DFT results

## Mg15Os6Sb2H36 (space group Imm2), Li on Mg's site
the study of a defect (r2SCAN, against HSE06's band edges, with one trapped carrier's self-interaction removed) results
defect formation energy (DFE) with E$_F$ at the center of the band gap, under defect-favoring growth conditions: 0.63 eV

## ZnMo3S4 (space group P1)
r2SCAN+rVV10 results
ΔE$_f$: -0.78 eV/atom

## RaAuBi (space group I41md)
r2SCAN+rVV10 results
density ρ: 10.19 g/cc
decomposition energy ΔE$_d$ (compound minus competing phases): 52 meV per atom
E$_{coh}$ per atom: 3.47 eV/atom
DOS at the Fermi level: 0.10 per eV per atom

## trigonal Th$_3$C$_2$N (space group P-3m1)
r2SCAN results
ΔE$_f$: -0.88 eV/atom